Computed values

Formula & Space group & measured & Method & Result \\
\hline
rock-salt CoO & Fm-3m & density = 6.438 g/cm³ (NaCl structure), cohesive energy = 937 kJ/mol (heats of formation) & r2SCAN+rVV10 & density 6.64 g/cm³; cohesive energy 5.03 eV/atom \\
NaRh6B4 & P6/mmm & - & DFT-r2SCAN & density 7.52 g/cm³; energy above competing phases 166 meV/atom; cohesive energy 5.54 eV/atom; states at Fermi level 0.61 per eV per atom \\
CeCu2In & Fm-3m & - & DFT-r2SCAN & density 8.28 g/cm³; energy above competing phases 32 meV/atom; cohesive energy 3.83 eV/atom; states at Fermi level 0.82 per eV per atom \\
Cd2Zn2TeSe3 & C2, no. 5 & - & DFT-r2SCAN & density 5.53 g/cm³; energy above competing phases 27 meV/atom; cohesive energy 2.60 eV/atom \\
CaLa2Te4 & I-42d, no. 122 & - & r2SCAN+rVV10 & density 6.13 g/cm³; energy above competing phases 19 meV/atom; cohesive energy 4.83 eV/atom \\
Mg3Ta2O8 & C2/c, no. 15 & - & DFT-r2SCAN & density 5.84 g/cm³; energy above competing phases 57 meV/atom; cohesive energy 6.42 eV/atom \\
RhSbSe & P2_13, no. 198 & density = 8.56 g/cm³ (pyrite type, 298 K, ordered, X-ray density) & DFT-r2SCAN & density 8.36 g/cm³; energy above competing phases -126 meV/atom; cohesive energy 4.13 eV/atom \\
YSc2AsTe3 & P21/m & - & r2SCAN+rVV10 & density 5.39 g/cm³; energy above competing phases 77 meV/atom; cohesive energy 4.83 eV/atom; states at Fermi level 0.09 per eV per atom \\
PdIn15As16 & I-42m, no. 121 & - & r2SCAN+rVV10 & density 5.67 g/cm³; energy above competing phases 64 meV/atom; cohesive energy 3.21 eV/atom; states at Fermi level 0.16 per eV per atom \\
Sr2As & I4/mmm, no. 139 & - & DFT-r2SCAN & density 4.21 g/cm³; energy above competing phases 88 meV/atom; cohesive energy 3.20 eV/atom; states at Fermi level 0.24 per eV per atom \\
NaScGe2O6 & C2/c & - & r2SCAN+rVV10 & density 4.19 g/cm³; energy above competing phases -16 meV/atom; cohesive energy 5.50 eV/atom \\
K4SnO4 & P-1, no. 2 & density = 3.12 g/cm³ & DFT-r2SCAN & density 3.13 g/cm³; energy above competing phases -99 meV/atom; cohesive energy 3.68 eV/atom \\